Sc2AgCuCl8 in No. 81 by PBEsol → lattice constant a 5.587 Å, lattice parameter c 10.60 Å, D_calc 2.736 g/cm³, mean distance to the closest neighbouring atom 2.330 Å, d_min(Sc–first shell) 2.339 Å, longest Sc bond length in the first coordination shell 2.350 Å
ordered Hf0.25Zr0.75O2 in No. 38, -4.5% uniaxial strain parallel to [001] by PBE → lattice constant a 3.633 Å, b-axis length 7.263 Å, lattice parameter c 10.06 Å, D_calc 7.257 g/cm³, mean distance to the closest neighbouring atom 2.093 Å, d_min(Hf–first shell) 2.085 Å
Ni3Cu3Sn2 in Amm2, +3.6% biaxial strain in the (001) plane by PBEsol → lattice constant a 4.399 Å, b-axis length 5.546 Å, lattice parameter c 8.882 Å, D_calc 9.260 g/cm³, mean distance to the closest neighbouring atom 2.539 Å, d_min(Cu–first shell) 2.502 Å
WReS4 in No. 187, at 6 GPa by rev-vdW-DF2 → lattice constant a 3.104 Å, lattice parameter c 11.67 Å, D_calc 8.498 g/cm³, mean distance to the closest neighbouring atom 2.398 Å, d_min(Re–first shell) 2.398 Å, longest Re bond length in the first coordination shell 2.398 Å
Al2NP in P3m1, +1% biaxial strain in the (0001) plane by r2SCAN → lattice constant a 3.498 Å, lattice parameter c 5.726 Å, D_calc 2.708 g/cm³, mean distance to the closest neighbouring atom 2.028 Å, d_min(N–first shell) 1.892 Å, longest N bond length in the first coordination shell 2.076 Å
scandium niobate in No. 115, at 15 GPa by PBE → lattice constant a 3.448 Å, lattice parameter c 5.047 Å, D_calc 5.587 g/cm³, mean distance to the closest neighbouring atom 1.997 Å, d_min(Sc–first shell) 2.028 Å, longest Sc bond length in the first coordination shell 2.028 Å
dihafnium sulfide in No. 194, -0.5% isotropic strain within the (11-20) plane by PBE → lattice constant a 3.378 Å, lattice parameter c 11.75 Å, D_calc 11.07 g/cm³, mean distance to the closest neighbouring atom 2.624 Å, d_min(Hf–first shell) 2.624 Å, longest Hf bond length in the first coordination shell 2.628 Å [experimental value: unstrained Hf2S (P63/mmc): density = 11 g/cm³ (x-ray); unstrained Hf2S (hexagonal, P63/mmc): a = 3.374, c = 11.788 Å]
PdNiGe in P4/nmm by PBEsol → lattice constant a 3.582 Å, lattice parameter c 6.213 Å, D_calc 9.902 g/cm³, mean distance to the closest neighbouring atom 2.386 Å [experimental value: a = 3.595, c = 6.272 Å (PbFCl type, X-ray diffraction), density = 9.74 g/cm³ (PbFCl type, X-ray density, X-ray diffraction)]
zirconium germanate in No. 88, +0.75% uniaxial strain parallel to [001] by PBEsol → lattice constant a 4.860 Å, lattice parameter c 10.61 Å, D_calc 6.036 g/cm³, mean distance to the closest neighbouring atom 1.840 Å, d_min(O–first shell) 1.781 Å, longest O bond length in the first coordination shell 1.781 Å [experimental value: unstrained ZrGeO4 (scheelite type, I41/a): a = 4.87, c = 10.57 Å]
Mn6PbO8 in No. 225 by PBE+U → lattice constant a 9.833 Å
RuRhCo2 in Cm, -2% biaxial strain in the (010) plane by PBE → lattice constant a 9.286 Å, b-axis length 2.697 Å, lattice parameter c 4.394 Å, D_calc 11.00 g/cm³, mean distance to the closest neighbouring atom 2.510 Å, d_min(Co–first shell) 2.484 Å
NaFeSn2O6 in No. 15, +0.8% isotropic strain within the (001) plane by r2SCAN (remark: not the ground state) → lattice constant a 11.61 Å, b-axis length 9.057 Å, lattice parameter c 5.738 Å, D_calc 4.912 g/cm³, mean distance to the closest neighbouring atom 2.023 Å, d_min(Fe–first shell) 2.016 Å
tetragonal perovskite SRO in No. 140 by PBEsol → lattice constant a 5.483 Å, lattice parameter c 7.911 Å, D_calc 6.610 g/cm³, mean distance to the closest neighbouring atom 2.085 Å, d_min(O–first shell) 1.973 Å, longest O bond length in the first coordination shell 1.978 Å [experimental value: SrRuO3 (orthorhombic, Pnma): density = 6.484 g/cm³]
SrCrSbO4 in No. 62 by PBE+U → lattice constant a 7.201 Å, b-axis length 6.376 Å, lattice parameter c 10.45 Å
BaB2ZrO6 in No. 148 by PBEsol → lattice constant a 5.172 Å, lattice parameter c 16.86 Å, D_calc 4.414 g/cm³, mean distance to the closest neighbouring atom 1.587 Å, d_min(Zr–first shell) 2.080 Å, longest Zr bond length in the first coordination shell 2.080 Å
C11b tungsten disilicide by PBEsol → lattice constant a 3.204 Å, lattice parameter c 7.820 Å, D_calc 9.930 g/cm³, mean distance to the closest neighbouring atom 2.596 Å, d_min(Si–first shell) 2.590 Å, longest Si bond length in the first coordination shell 2.622 Å [experimental value: a = 3.212, c = 7.88 Å (tetragonal), density = 9.87 g/cm³ (tetragonal, theoretical density)]
ordered MgSn0.5Ge0.5N2 in No. 7, -0.75% isotropic strain within the (100) plane by PBE → lattice constant a 5.408 Å, b-axis length 6.767 Å, lattice parameter c 5.700 Å, D_calc 4.712 g/cm³, mean distance to the closest neighbouring atom 1.978 Å, d_min(Sn–first shell) 2.054 Å
TaNbO5 in P2/m, -1.2% biaxial strain in the (001) plane by r2SCAN → lattice constant a 5.512 Å, b-axis length 3.515 Å, lattice parameter c 12.21 Å, D_calc 4.966 g/cm³, mean distance to the closest neighbouring atom 1.855 Å, d_min(O–first shell) 1.804 Å
Ni2NBr in P3m1, at 15 GPa by PBEsol → lattice constant a 3.140 Å, lattice parameter c 5.823 Å, D_calc 7.056 g/cm³, mean distance to the closest neighbouring atom 1.916 Å, d_min(N–first shell) 1.731 Å, longest N bond length in the first coordination shell 1.816 Å
wurtzite AlSb in P63mc, +1.2% biaxial strain in the (0001) plane by PBE → lattice constant a 4.447 Å, lattice parameter c 7.195 Å, D_calc 4.008 g/cm³, mean distance to the closest neighbouring atom 2.710 Å, d_min(Sb–first shell) 2.710 Å, longest Sb bond length in the first coordination shell 2.717 Å [experimental value: unstrained AlSb (F-43m): density = 4.26 g/cm³ (300 K)]
Sc2Au2O3Se3 in C2, +1% uniaxial strain along [100] by PBEsol → lattice constant a 12.21 Å, b-axis length 3.937 Å, lattice parameter c 8.917 Å, D_calc 7.257 g/cm³, mean distance to the closest neighbouring atom 2.135 Å, d_min(Sc–first shell) 1.948 Å
WCr3O8 in Pm by PBE → lattice constant a 4.822 Å, b-axis length 2.941 Å, lattice parameter c 9.540 Å, D_calc 5.742 g/cm³, mean distance to the closest neighbouring atom 1.904 Å, angle β between the conventional lattice vectors a and c 90.86 degrees
ordered PbS0.6Se0.4 in No. 44 by PBE → lattice constant a 4.302 Å, b-axis length 21.54 Å, lattice parameter c 6.110 Å, D_calc 7.568 g/cm³, mean distance to the closest neighbouring atom 2.980 Å
Co2PtNi2 in R3m by PBEsol → lattice constant a 2.563 Å, lattice parameter c 30.65 Å, D_calc 12.30 g/cm³, mean distance to the closest neighbouring atom 2.458 Å, d_min(Pt–first shell) 2.563 Å, longest Pt bond length in the first coordination shell 2.656 Å